DFT results

(110) olivine-type Tm₂ZnS₄ surface, terminated by 2 S over ZnS₂ / DFT (r2SCAN) (remark: 4f levels left out) / energy of occupied surface states above the valence band maximum: 0.38 eV / mean in-plane tensile surface stress: 0.6 N/m
lanthanum aluminium oxide [Cmcm, no. 63], La vacancy, site at 0 0 0, multiplicity 4, Wyckoff letter a / hybrid DFT (HSE06) / (2-/-) charge transition level above the VBM: 1.70 eV / (2-/-) charge transition level below the CBM: 4.38 eV / (3-/2-) charge transition level above the VBM: 1.74 eV / (3-/2-) charge transition level below the CBM: 4.34 eV
zinc monoxide, V_Zn-mediated Li_Zn diffusion, triply negative / RPA+ on HSE06's orbitals (remark: The guest and the vacancy have formal charges of one sign, so they may repel, and be kept together only by the definition; this method missed its lab check) / hopping barrier within the (0 0 1) plane: 1.10 eV
VMoAs2 [Pmc21], (011) surface, ending in As over As and VMo / DFT (r2SCAN) / electron work function: 4.78 eV
SrGa2As2 [P2/m], interstitial H, in the growth that favours it most / r2SCAN with HSE06 band edges / defect formation energy at mid-gap: 1.26 eV
Sc₆MoO₁₂ [R-3, no. 148], Mg atom occupying a Sc lattice site / hybrid DFT (HSE06) / (+/2+) charge transition level above the VBM: 0.89 eV / (+/2+) charge transition level below the CBM: 2.91 eV / (-/+) charge transition level above the VBM: 1.14 eV / (-/+) charge transition level below the CBM: 2.65 eV
Bi₁₂SnO₂₀ [I23, no. 197], H interstitial, in the growth limit that most favours this defect / r2SCAN with HSE06 band edges / formation energy in the +1 charge state with the Fermi level at the valence band maximum: -1.60 eV / formation energy in the -1 charge state with the Fermi level at the valence band maximum: 4.21 eV
(010) Y₂P₄O₁₃ surface [C222₁, no. 20], terminated by 2 O over P₂O₂, from the bulk band edges / DFT (r2SCAN) / EA: 2.41 eV
gallium(III) antimonide, complex of a Si atom occupying a Sb lattice site and Ga on the Sb site / hybrid DFT (HSE06) (remark: Ga_Sb(0) may not be converged) / binding energy Eb (Ga_Sb× + Si_Sb′ → (Ga_Sb–Si_Sb)′, positive means attraction): 0.03 eV
(103) SrGeOSe₂ surface [P2₁2₁2₁, no. 19], terminated by SrO (out of SrO₂Se) over Se, Se, OSe (out of SrO₂Se) and GeSe / DFT (r2SCAN) / displacement of surface strontium atoms away from the middle of the slab: -0.38 Å / displacement of surface oxygen atoms away from the middle of the slab: 0.00 Å
delta-strontium metasilicate, Si vacancy, Wyckoff 2i, at 0.38 0.66 0.71 in direct coordinates / r2SCAN with HSE06 band edges (remark: further charges may be stable) / 0–0 transition energy for electron capture starting from charge state -1: 3.17 eV / dFC (electron capture, initial charge state -1): 1.67 eV / average phonon energy for electron capture in charge state -1: 81 meV / classical electron capture barrier for charge state -1: 0.33 eV / PL peak position for radiative electron capture by the -1 charge state: 1.50 eV / free-to-bound emission linewidth at 300 K (electron capture in charge state -1): 0.90 eV
(110) MgHf₂In₃ surface [Cmmm, no. 65], terminated by In over In and Hf / DFT (r2SCAN) / electron work function: 4.31 eV